Crystal	Space group	Case	Theory	Remark	Formation energy E_f [eV]
RhPtGe	F-43m	neutral Pt vacancy, 24-atom cell, from the pure elements	r2SCAN-L	doubtful: it includes the strain energy of another functional's geometry	1.32